## amorphous In-Ga-Zn oxide (In:Ga:Zn = 1:4:1), O atom (bonded to 1 In and 2 Ga at 1.83 to 2.14 Å) (the highest in coupling of 3 such), defect-free, quenched sample 2
r2SCAN results
remark: such values missed their lab check; a learned potential made the glass
¹⁷O quadrupole coupling C_Q (eQV_zz/h): 6.39 MHz
η (EFG): 0.39

## a free-standing (100) film of 6 cation layers cut from body-centred tetragonal (P42/mnm) GaN, indexed on a 5.5 × 5.5 × 3.2 Å cell, 2×1 cell, with 2 H2O taken up on each face per 35 Å² cell
r2SCAN+rVV10 results
remark: the same calculation in HSE06 missed its lab check; sensitive to the arrangement of H; the k-mesh can miss a band edge
mean bulk-based ionization potential (IP) of the top and bottom surfaces: 4.63 eV